Computed values

1. amorphous Si3N4 with 4.3 NH2 and 4.3 NH per nm², bis(ethylcyclopentadienyl)ruthenium adsorbed on a full inhibitor layer of HCOOH (bound by HCOOH + NH2* → CHO2* + NH3; 4.3 per nm²), less one molecule per cell,, 1.16 nm² cell: transition-state theory on ωB97M-V//r2SCAN+rVV10 (remark: not checked against measurements; crowded by its periodic images; one patch of a glass that a learned potential made; the slab has a lower form; with estimated vibrations) Arrhenius activation energy of molecular desorption (250 °C) 1.03 eV, log10 of the rate constant of molecular desorption in s⁻¹ (150 °C) 5.9, log10 of the rate constant of molecular desorption in s⁻¹ (250 °C) 8.3, log10 of the rate constant of molecular desorption in s⁻¹ (350 °C) 9.9
2. clean Cu(111), H2 adsorbed on a full inhibitor layer of pyrrole (bound by pyrrole → C4H4N* + ½ H2; 4.0 per nm²), slab cell with a surface area of 1.48 nm²: transition-state theory on optB88-vdW//r2SCAN+rVV10 (remark: r2SCAN+rVV10 missed its lab check on layers' densities and losses) Arrhenius activation energy of molecular desorption (250 °C) 0.00 eV, log10 of the rate constant of molecular desorption in s⁻¹ (150 °C) 12.0, log10 of the rate constant of molecular desorption in s⁻¹ (250 °C) 12.0, log10 of the rate constant of molecular desorption in s⁻¹ (350 °C) 12.0, log10 of the rate constant of molecular desorption in s⁻¹ (450 °C) 12.0
3. bare TiN(100) slab, MoF6 adsorbed on a full inhibitor layer of bis(dimethylamino)dimethylsilane (bound by SiMe2(NMe2)2 → SiC4H12N* + C2H6N*; 1.1 per nm²), slab cell with a surface area of 1.78 nm²: transition-state theory on r2SCAN+rVV10 (remark: not checked against measurements; its electronic state is in doubt; with estimated vibrations) Arrhenius activation energy of molecular desorption (400 °C) 5.45 eV, log10 of the prefactor of molecular desorption in s⁻¹ (400 °C) 17.8, log10 of the rate constant of molecular desorption in s⁻¹ (250 °C) -34.8, log10 of the rate constant of molecular desorption in s⁻¹ (400 °C) -23.0, log10 of the rate constant of molecular desorption in s⁻¹ (550 °C) -15.6
4. amorphous InGaZnO₄ with 6.9 OH/nm², bis(ethylcyclopentadienyl)ruthenium adsorbed on a full inhibitor layer of (dimethylamino)trimethylsilane (bound by SiMe3(NMe2) + H* → SiC3H9* + C2H7N; 3.4 per nm²), slab cell with a surface area of 1.16 nm²: transition-state theory on rev-vdW-DF2//r2SCAN+rVV10 (remark: not checked against measurements; crowded by its periodic images; one patch of a glass that a learned potential made; the slab has a lower form; with estimated vibrations) Arrhenius activation energy of molecular desorption (250 °C) 0.55 eV, log10 of the rate constant of molecular desorption in s⁻¹ (150 °C) 11.6, log10 of the rate constant of molecular desorption in s⁻¹ (250 °C) 12.9